Simulation summary

regular Hf-O bond near the interface of HfSiO$_4$ on Si(001), 1.4 Å into the amorphous HfSiO4 from interface 1, the upper (001) face of Si against HfSiO4, total charge 0, reaction: Hf-O + H2O → Hf-OH + H-O by RPBE + transition-state theory with a kT/h prefactor (remark: one path at one site in one model; the bonds that change differ from those named; not checked against measurements) => log10 of the ZPE-corrected forward rate constant in s⁻¹ at 125 °C -7.9, log10 of the ZPE-corrected forward rate constant in s⁻¹ at 400 °C 0.8, log10(k$_{reverse}$ [s⁻¹]) at 125 °C, incl. ZPE 5.9, log10(k$_{reverse}$ [s⁻¹]) at 400 °C, incl. ZPE 9.0
Si(001)/SiO$_2$ interface, model 3, Si dangling bond (backed by three Si, a centre of the Pb family) near the interface, 0.9 Å into the Si from interface 1, total charge 0, reaction: Si-H + H′2 → Si-H′ + HH′ by RPBE + transition-state theory with a kT/h prefactor (remark: one path at one site in one model; the same calculation in HSE06 missed its lab check) => log10 of the ZPE-corrected forward rate constant in s⁻¹ at 125 °C -18.0, log10 of the ZPE-corrected forward rate constant in s⁻¹ at 400 °C -5.1, log10(k$_{reverse}$ [s⁻¹]) at 125 °C, incl. ZPE -15.5, log10(k$_{reverse}$ [s⁻¹]) at 400 °C, incl. ZPE -3.7
silicon dangling bond backed by two Si and one Ge near the interface of SiO$_2$ on Si$_{0.75}$Ge$_{0.25}$(110) biaxially strained to Si, 0.8 Å into the Si0.75Ge0.25 from interface 2, total charge 0, reaction: Si• + HF → Si-F + H by HSE06 + transition-state theory with a kT/h prefactor (remark: one path at one site in one model; the released atom ends up bonded, not free; not checked against measurements) => log10 of the ZPE-corrected forward rate constant in s⁻¹ at 125 °C -2.1, log10 of the ZPE-corrected forward rate constant in s⁻¹ at 400 °C 4.2, log10(k$_{reverse}$ [s⁻¹]) at 125 °C, incl. ZPE -1.7, log10(k$_{reverse}$ [s⁻¹]) at 400 °C, incl. ZPE 4.5
a Si dangling bond (backed by three C) near the interface of nitrided SiO2 on the polar faces of 4H-SiC, 0.7 Å into the 4H-SiC from interface 1, the Si face, (0001), of 4H-SiC against nitrided SiO2, total charge -1, reaction: Si-H + H in a bond of the channel → bare Si + H2 by HISS + transition-state theory with a kT/h prefactor (remark: one path at one site in one model; the bonds that change differ from those named; only one step of a longer route, starting from an intermediate; the same calculation in HSE06 missed its lab check) => log10 of the ZPE-corrected forward rate constant in s⁻¹ at 125 °C -7.3, log10 of the ZPE-corrected forward rate constant in s⁻¹ at 400 °C 1.2, log10(k$_{reverse}$ [s⁻¹]) at 125 °C, incl. ZPE 2.1, log10(k$_{reverse}$ [s⁻¹]) at 400 °C, incl. ZPE 6.7
normal Zr-O bond at the orthorhombic Hf$_{0.5}$Zr$_{0.5}$O$_2$(100)/amorphous SiO$_2$ interface, 0.6 Å into the orthorhombic Hf0.5Zr0.5O2 from interface 1, total charge 0, reaction: Zr-O + H2 → Zr-H + H-O by HSE06 + transition-state theory with a kT/h prefactor (remark: one path at one site in one model; not checked against measurements) => log10 of the ZPE-corrected forward rate constant in s⁻¹ at 125 °C -7.5, log10 of the ZPE-corrected forward rate constant in s⁻¹ at 400 °C 1.0, log10(k$_{reverse}$ [s⁻¹]) at 125 °C, incl. ZPE 3.1, log10(k$_{reverse}$ [s⁻¹]) at 400 °C, incl. ZPE 7.3
•Ge≡Ge3 defect near the GeO$_2$/Ge(111) interface, 1.0 Å into the Ge from interface 1, total charge 0, reaction: Ge• + H2 → Ge-H + H by HISS + transition-state theory with a kT/h prefactor (remark: one path at one site in one model; the released atom ends up bonded, not free; may include a change elsewhere in the stack; the reactants have a lower arrangement; not checked against measurements) => log10 of the ZPE-corrected forward rate constant in s⁻¹ at 125 °C -1.2, log10 of the ZPE-corrected forward rate constant in s⁻¹ at 400 °C 4.8
normally bonded Si-Si pair near the interface between SiO$_2$ and the (001) face of Si$_{0.5}$Ge$_{0.5}$ constrained to the Si in-plane lattice parameter, 1.6 Å into the Si0.5Ge0.5 from interface 1, total charge 0, reaction: Si-Si + HCl → Si-Cl + H-Si by HSE06 + transition-state theory with a kT/h prefactor (remark: one path at one site in one model; more than one step, with one saddle converged; not checked against measurements) => log10 of the ZPE-corrected forward rate constant in s⁻¹ at 125 °C -4.2, log10 of the ZPE-corrected forward rate constant in s⁻¹ at 400 °C 3.0, log10(k$_{reverse}$ [s⁻¹]) at 125 °C, incl. ZPE 2.6, log10(k$_{reverse}$ [s⁻¹]) at 400 °C, incl. ZPE 7.1
near-interface Ga dangling bond backed by three N, SiO$_2$ on the polar faces of Al$_{0.25}$Ga$_{0.75}$N, 0.6 Å into the Al0.25Ga0.75N from interface 1, the metal face, (0001), of Al0.25Ga0.75N against SiO2, total charge 0, reaction: Ga-H → bare Ga + H on a nearby anion by HSE06 + transition-state theory with a kT/h prefactor (remark: one path at one site in one model; not checked against measurements) => log10 of the ZPE-corrected forward rate constant in s⁻¹ at 125 °C -11.2, log10 of the ZPE-corrected forward rate constant in s⁻¹ at 400 °C -1.1